DD-PBE0 on HSE06 geometries gives a hafnium–lithium defect pair (Hf_Al–Li_Al) in wurtzite AlN (P63mc, no. 186) (charge +1, spin 1, about Cs symmetry, nucleus: N with 4 Al at 1.87 to 1.90 Å, 2.91 Å from the atom with the most spin, mean of 2 alike) an a_iso(¹⁴N) of 1.60 MHz, a ¹⁴N dipolar HFCC A_dip (A∥ = A_iso + 2A_dip) of 1.37 MHz, a ¹⁴N quadrupole coupling constant e²qQ/h of 0.17 MHz and an atomic spin population (Voronoi partitioning) of 0.047 electrons.
DFT-HSE06 predicts that an iron–oxygen defect pair (Fe_Ga–O_N) in wurtzite GaN (charge 0, spin 2, about Cs symmetry, nucleus: N with 3 Ga at 1.90 to 1.92 Å and 1 Fe at 2.07 Å, 2.07 Å from the atom with the most spin) has an a_iso(¹⁴N) of 3.11 MHz, a ¹⁴N dipolar HFCC A_dip (A∥ = A_iso + 2A_dip) of 0.59 MHz, a ¹⁴N quadrupole coupling constant e²qQ/h of -1.10 MHz, an EFG asymmetry (V_xx − V_yy)/V_zz of 0.23, an atomic spin population (Voronoi partitioning) of 0.048 electrons and an integrated s spin density inside the atomic PAW sphere of 0.004 electrons.